First-principles data

[hybrid DFT (HSE06)] Al2W5 intermetallic in #166: energy of formation = 0.1 eV per atom
[hybrid DFT (HSE06)] ordered Sn0.5Ge0.5S0.25Te0.5Se0.25 in #6 (remark: doubtful: it includes the strain energy of another functional's geometry): energy of formation = -0.2 eV per atom
[SevenNet-0 (machine-learned potential)] Y2ZnTiO6 (yttrium zinc titanium oxide) in #148: energy of formation = -3.0 eV per atom
[hybrid DFT (HSE06)] La2Bi intermetallic in #139: energy of formation = -0.9 eV per atom
[r²SCAN+rVV10] Ca2CdAsSb in #36 (remark: doubtful: it includes the strain energy of another functional's geometry): energy of formation = -1.0 eV per atom
[DFT (PBEsol)] RbSrH2F in P4/mmm: energy of formation = -1.4 eV per atom
[SevenNet-l3i5 (machine-learned potential)] MnGa2S2Se2 in P1: energy of formation = -0.6 eV per atom
[hybrid DFT (HSE06)] ordered V5In0.5Ga0.5 in #12: energy of formation = -0.1 eV per atom
[DFT (r2SCAN)] Ca2MgPAs in #36: energy of formation = -1.3 eV per atom
[PET-MAD-S 1.6 (machine-learned potential)] NaGaIn2F6 (sodium gallium indium fluoride) in #166: energy of formation = -2.5 eV per atom
[DFT (r2SCAN)] MgNbRuNi in F-43m: energy of formation = -0.2 eV per atom
[DFT (r2SCAN)] ZnCd2Ge3As6 in #5: energy of formation = -0.1 eV per atom